DFT results

formula & space group & system & method & remark & result & experiment \\
\hline
scandium disilicate & P2$_1$/c & - & QSGW with the vertex & - & quasiparticle band gap from QSGW including vertex corrections 9.09 eV; lowest direct QP bandgap (QSGW incl. vertex correction) 9.09 eV & - \\
K$_3$Pd$_2$O$_4$ (potassium palladium oxide) & Cmcm & - & r2SCAN & - & volume per atom 17.6 A^3/atom & - \\
Mg$_4$Co$_3$Al$_2$Sn$_3$O$_{16}$ & Cm & gap: HSE06, wavelength: 193, period: 100, width: 30, height: 150 & r2SCAN+U with the gap of HSE06, with independent particles & - & optical constant n of the film at a wavelength of 193 nm 2.15; k (film, λ = 193 nm) 0.35 & - \\
columbite-type nickel metavanadate & - & - & r2SCAN+U & - & formation energy -2.10 eV/atom & - \\
Mn-Fe-Co compound Mn$_6$FeCo$_5$ & Immm & (1 0 3) slab & r2SCAN & - & surface formation energy 2.29 J m⁻² & - \\
CdIn$_4$As$_4$Se & R3m & - & r2SCAN+rVV10 & - & lattice contribution to the thermal conductivity at room temperature, maximized over direction (Boltzmann equation, r2SCAN functional) 10.49 W/mK & - \\
Co-Pt compound Co$_{13}$Pt$_3$ & P$\bar{6}$m2 & gap: HSE06, wavelength: 365, period: 100, width: 30, height: 150 & Meep, on PBEsol & - & extinction ratio of the wire-grid polariser at a wavelength of 365 nm 28.2 dB; WGP transmittance at 365 nm 72 % & - \\
Ba$_2$Ta$_2$O$_7$ (barium tantalum oxide) & Cmcm & - & Boltzmann equation in r2SCAN & - & Wigner coherence term as a fraction of the total lattice thermal conductivity at room temperature (r2SCAN, Boltzmann transport) 14.36 %; average frequency-normalised phonon broadening at room temperature at the r2SCAN level 2.9 %; isotropic average of the lattice thermal conductivity at room temperature at the r2SCAN level 3.47 W/mK & - \\
LaRuGe3 & I4mm & - & r2SCAN & - & bulk modulus B$_0$ 105 GPa & - \\
zinc-blende cadmium selenide & - & gap: G0W0, wavelength: 589, thickness: 50 & r2SCAN with independent particles and G0W0's gap & - & variation of the optical absorption onset with polarisation 0.00 eV; absorption coefficient at 589 nm 4.97 per μm; photovoltaic efficiency limit for an absorber thickness of 50 nm 11.7 %; high-frequency dielectric constant ε$_∞$ in the independent-particle approximation 5.95 & CdSe (wurtzite, P63mc): electronic permittivity = 5.98 (averaged) \\
Mo$_6$FeNi$_3$N$_2$ (molybdenum iron nickel nitride) & P2$_1$ & - & r2SCAN & - & net magnetization 0.22 Bohr magnetons per atom & - \\
strontium dialuminate & C2/c & - & Boltzmann equation in r2SCAN & - & Wigner coherence term as a fraction of the total lattice thermal conductivity at room temperature (r2SCAN, Boltzmann transport) 6.68 %; κ$_{ph}$ anisotropy ratio (max/min, 300 K, r2SCAN-BTE) 1.57; minimum principal component of κ$_{ph}$(300 K) from the BTE at the r²SCAN level 6.99 W/mK; average frequency-normalised phonon broadening at room temperature at the r2SCAN level 1.1 %; isotropic average of the lattice thermal conductivity at room temperature at the r2SCAN level 8.36 W/mK & - \\
Ca$_3$Ta$_4$O$_{12}$ (calcium tantalum oxide) & Im$\bar{3}$m & - & r2SCAN & - & volume per atom 13.1 A^3/atom & - \\
Ba$_2$TiS$_4$ (barium titanium sulfide) & Pnma & - & Boltzmann equation in r2SCAN & - & mean fractional phonon linewidth at room temperature from r²SCAN Boltzmann transport calculations 9.50 % & - \\
Ti$_2$Si (titanium silicide) & I4/mmm & - & PBEsol & - & volume per atom 14.9 A^3/atom & - \\
Ba$_2$YCu$_2$CoO$_7$(2 1 1) slab & Ima2 & - & r2SCAN & - & surface formation energy 1.02 J m⁻² & - \\
Y$_2$ZrO$_5$ (yttrium zirconium oxide) & P2$_1$/c & temperature: 300 & r2SCAN & - & κ$_L$ along c at room temperature (r2SCAN-BTE) 1.56 W/mK & - \\
TiTaSi & Fddd & - & r2SCAN & - & lowest principal value of ρ$_e$-ph at room temperature from the r2SCAN functional 28.18 μΩ-cm & - \\
Al4 Sm1 Sr1 & F$\bar{4}$3m, #216 & - & isotropic Eliashberg theory in r2SCAN & - & isotropic Migdal–Eliashberg critical temperature 0.2 K & - \\
TiGeO4 & P-421m & - & Meep, on r2SCAN with the gap of HSE06 & - & flat-lens zone efficiency at λ = 633 nm 41.7 % & - \\
AgCoF$_6$ (silver cobalt fluoride) & P$\bar{1}$ & temperature: 300 & Boltzmann equation in the hybrid HSE06 & - & mean ratio of phonon linewidth to phonon frequency at room temperature from the Boltzmann equation with HSE06 force constants 4.72 %; HSE06 BTE fraction of phonon thermal conductivity arising from intermode tunneling at room temperature 11.79 % & - \\
BaMnBiF (barium manganese bismuth fluoride) & P4/nmm & - & HSE06 & - & birefringence at 193 nm from the HSE06 band structure 0.051; real part of the complex refractive index at 193 nm from HSE06 bands 1.26 & - \\
Cu$_2$GaBS$_4$ & I$\bar{4}$ & - & HSE06 & - & computed electronic band gap 3.08 eV & - \\
Cs2Mg2Te3 & C2/m & - & r2SCAN+rVV10 & - & shear modulus 10 GPa; elastic modulus (E) 25 GPa & - \\
GeSbTe$_3$ & R3m & - & r2SCAN & - & spin polarization of the current (negative for minority spin) 0.00 %; smallest unscreened plasma frequency for any polarisation direction 4.09 eV; maximum plasma frequency over all directions 4.77 eV; resistivity × mean free path (ρλ) 16.9 10⁻¹⁶ Ω m²; best-axis resistivity scaling figure of merit ρ$_0$ × λ 15.8 10⁻¹⁶ Ω m²; worst-axis ρλ product 19.6 10⁻¹⁶ Ω m² & - \\
μ-Nb$_6$Co$_7$ & - & - & r2SCAN+rVV10, for the best-conducting or the mean polarisation & above a zero of ε1 at 10.23 eV that is too damped to count & ħω_p of the lowest plasmon (most conductive polarisation or polarisation average) 20.10 eV & - \\
inverse perovskite La$_3$SnN & - & - & r2SCAN+rVV10 & - & formation energy -1.19 eV/atom & - \\
Sb$_2$AsTe & P$\bar{3}$m1 & - & r2SCAN+rVV10 & - & volume per atom 29.0 A^3/atom & - \\
silicon monosulfide & Cmcm & - & B3LYP & - & volume per atom 38.2 A^3/atom & - \\
DyAgTe$_2$ (dysprosium silver telluride) & P$\bar{4}$2$_1$m & - & r2SCAN & - & a-axis lattice thermal conductivity at room temperature (r2SCAN, phonon BTE) 1.01 W/mK; r2SCAN lattice thermal conductivity κ$_L$ in the b direction at room temperature from the phonon Boltzmann equation 1.01 W/mK; κ$_L$ along c at room temperature (r2SCAN-BTE) 1.02 W/mK; cutoff MFP giving half of the total lattice thermal conductivity at room temperature by the BTE with the r2SCAN meta-GGA 27.5 nm; isotropic average of the lattice thermal conductivity tensor at room temperature without isotopic disorder (phonon Boltzmann equation, r2SCAN meta-GGA) 1.01 W/mK; 4-phonon to total scattering rate ratio τ$_{4ph}$⁻¹/τ$_{tot}$⁻¹ for heat-carrying modes at room temperature (r2SCAN) 12.7 % & - \\
Fe$_4$CoB$_2$P(1 1 2) slab & I4/mcm & - & r2SCAN & - & work function φ 4.50 eV & - \\
Sb$_4$SeS$_2$ & R$\bar{3}$m & - & r2SCAN+D4, with independent particles & - & k (film, λ = 248 nm) 2.62; optical constant n of the film at a wavelength of 248 nm 1.21 & - \\